[RPBE] P at the Σ5 (210)[001] symmetric tilt grain boundary of Cu (fcc), GB solute coverage = 1.17 atoms nm⁻² (remark: the same calculation in r2SCAN missed its lab check): segregation energy from its most stable site in bulk Cu (negative if bound) (most stable site) = -0.79 eV